Computed values

DFT-r2SCAN run on SrEu4O5 (strontium europium oxide) [#87] finished: net magnetic moment μ = 2.8 μB/atom
DFT-r2SCAN run on intermetallic Y3NiPd2Al3 [#189] finished: density = 5.94 g/cc, ΔE vs. competing phases = -7 meV per atom, energy of cohesion = 4.82 eV per atom, density of states at the Fermi level = 0.64 per eV per atom
PBEsol+DMFT at 600 K, paramagnetic run on pyrite-type manganese ditelluride [#205], double counting: following, kelvin: 600 finished: gap in the paramagnetic DMFT spectral function = 0.3 eV, max. long-lived local moment m_z (DMFT, PM phase) = 4.7 μ_B, largest DMFT instantaneous local moment m_inst along the spin quantisation axis = 4.74 μ_B
HSE06+D3 run on Pb2HfSe4 (lead hafnium selenide) [#55] finished: calculated band gap = 1.3 eV